Simulation summary

Al(111) + 7.3 S/nm² (adsorbed on the bare surface), surface unit cell of 0.83 nm² by r2SCAN+rVV10 (remark: a rebuilt layer, which a real surface needn't reach; this method missed its lab check on level shifts) -> work function 4.92 eV, change in work function from the unmodified surface 0.73 eV
clean Ge(100)-p(2×2) with buckled dimers, In atom (in C2H6In; bonded to 2 C, and to Ge of the surface) of reacted InMe3 (split into C2H6In (on Ge) and CH3 (on Ge)), coverage 0.78 × 10¹⁴ cm⁻² by HSE06 ΔSCF on r2SCAN+rVV10 geometries (remark: not checked against measurements; other products may be lower) -> core-level In 3d5/2 binding-energy shift (relative to In bonded to 3 C in gaseous InMe3) -1.24 eV